First-principles data

We ran DFT (PBEsol) on a film, in (100) orientation, of BaPdSn$_3$ (roughly 10 Å in thickness, outermost Pd sites occupied by Au) (remark: doubtful) and found that its DOS near E$_F$ (about ±0.2 eV) is 0.351 states/eV per atom.
We ran r2SCAN+rVV10 on the (010) surface of Fe2GeO5 [Cmcm] (9.8 Å film) and found that its DOS near E$_F$ (about ±0.2 eV) is 0.113 states/eV per atom, its spin polarization P close to the Fermi level is -12.97 % and its largest atomic spin magnetic moment is 3.941 μB.
When the (110) facet of PtCuAl [F$\bar{4}$3m, #216] (film thickness 6.1 Å) is calculated with vdW-DF3-opt1, the DOS near E$_F$ (about ±0.2 eV) is 0.313 states/eV per atom.
We ran DFT (PBEsol) on the (10$\bar{1}$0) facet of Zr$_2$Ni$_4$ZnAl [P$\bar{3}$m1, #164] (film thickness 3.5 Å) and found that its DOS near E$_F$ (about ±0.2 eV) is 0.939 states/eV per atom.
We ran r2SCAN meta-GGA on NbPd$_2$Al$_3$ [P4/mmm, #123] and found that its DOS near E$_F$ (about ±0.2 eV) is 0.302 states/eV per atom.
When the (101) facet of Ru$_4$FeGa$_5$ [P4/mmm, #123] (film thickness 11.7 Å) is calculated with HSE03, the DOS near E$_F$ (about ±0.2 eV) is 0.374 states/eV per atom, the spin polarization P close to the Fermi level is -12.60 % and the largest atomic spin magnetic moment is 3.015 μB.
When the (111) facet of Sc$_2$Ni$_6$B [Fm$\bar{3}$m, #225] (film thickness 8.6 Å) is calculated with HSE06 hybrid DFT, the DOS near E$_F$ (about ±0.2 eV) is 0.294 states/eV per atom.
When the (010) facet of Ti$_2$TaMo$_6$ [C2/m, #12] (film thickness 6.6 Å) is calculated with HSE06 hybrid DFT, the DOS near E$_F$ (about ±0.2 eV) is 0.846 states/eV per atom.
When SrPdAgSi$_2$ [I$\bar{4}$m2, #119] is calculated with r2SCAN meta-GGA, the DOS near E$_F$ (about ±0.2 eV) is 0.401 states/eV per atom.
We ran vdW-DF2 on a (100) film of AuCu2In4 (about 11 Å thick (on the ordered crystal's own axes), with Ag for the outermost In) (remark: doubtful) and found that its DOS near E$_F$ (about ±0.2 eV) is 0.428 states/eV per atom.
We ran DFT (PBEsol) on the (001) facet of TiTa$_2$W$_8$ [C2/m, #12] (film thickness 13.7 Å) and found that its DOS near E$_F$ (about ±0.2 eV) is 0.774 states/eV per atom.
When a sheet of TaSiTe [P4/nmm] (1 layer) is calculated with HSE06+D3(BJ), the DOS near E$_F$ (about ±0.2 eV) is 0.338 states/eV per atom.
We ran HSE06 hybrid DFT on the (100) facet of BaCa$_2$Au$_2$ [I4/mmm, #139] (film thickness 7.2 Å) and found that its DOS near E$_F$ (about ±0.2 eV) is 0.568 states/eV per atom.
When a sheet of Ti2Te2P [R-3m] (2 layers) is calculated with r2SCAN+rVV10, the DOS near E$_F$ (about ±0.2 eV) is 0.393 states/eV per atom.
When the (001) surface of TiTa [P4/nmm] (19.3 Å film) is calculated with r2SCAN+rVV10, the DOS near E$_F$ (about ±0.2 eV) is 1.590 states/eV per atom.
When the (100) facet of ZrAsS [Immm, #71] (film thickness 8.9 Å) is calculated with r2SCAN meta-GGA, the DOS near E$_F$ (about ±0.2 eV) is 0.118 states/eV per atom.